Calculated properties

crystal & space group & theory & result \\
\hline
orthorhombic B$_3$Ti$_2$ & No. 63 & r2SCAN & bulk modulus B$_0$ 240 GPa \\
rhombohedral CdInSbTe & No. 160 & r²SCAN+rVV10 & ρ 5.70 g/cc; energy relative to competing phases 17 meV atom⁻¹; energy of cohesion 2.66 eV/atom \\